DFT results

| Compound | Case | Theory | Remark | Vacuum level of the positively polarized surface relative to the negatively polarized surface [eV] |
|---|---|---|---|---|
| unsupported 8-cation-layer (101) slab cleaved from ferroelectric o-Hf0.5Zr0.5O2 (Pca21) | polar axis c, Hf and Zr in alternate planes, in-plane lattice relaxed, with areas as cut, with 1 × (OH⁻ added on the positive face and H⁺ added on the negative face) per 37 Å² cell | PBEsol on r2SCAN+rVV10 geometries | not checked against measurements; sensitive to the arrangement of H | -0.07 |
| a free-standing (011) film of 8 cation layers cut from polar orthorhombic (Pca21) ZrO2 | polar axis c, with 3 × (O replaced by NH) on each face per 38 Å² cell | HSE06 on r2SCAN+rVV10 geometries | not checked against measurements; it may have no barrier to the lower form; sensitive to the arrangement of H; only metastable | -1.11 |
| unsupported 6-cation-layer (001) slab cleaved from ferroelectric o-HfO2 (Pca21) | 1 by 2 cell, polar axis c, positive face takes up 2 OH⁻ and negative face an equal number of H⁺ per 52 Å² cell | LDA on r2SCAN+rVV10 geometries | not checked against measurements; sensitive to the arrangement of H | 1.05 |